Simulation summary

crystal, symmetry, case, method, remark, electron affinity (EA) [eV]
AlGa3N4, Cm, "(010) surface, 6.4 Å film", HSE06@PBE, -, 3.58
zinc-blende MgSe, F-43m, "(110) surface, 12.6 Å film", PBE+D3(BJ), -, 3.53
WSSe, P-3m1, "freestanding sheet, 3 layers", rSCAN, doubtful, 4.42
ordered Sc0.5Al0.5N(110) surface, P4/mmm, 15.0 Å film, r2SCAN, -, 2.22
HfVO4(001) surface, P21, 14.9 Å film, HSE06, "doubtful: the step to a band edge, which was taken from another method's bands, may not hold here", 2.19
ordered Mg0.5Zn0.5O(11-20) surface, P3m1, 8.2 Å film, PBEsol, -, 3.69
PbSnO2, Imma, "freestanding sheet, 1 layer", rev-vdW-DF2, -, 2.43
ordered In0.4Al0.6P(100) surface, Imm2, 6.0 Å film, PBE, -, 4.91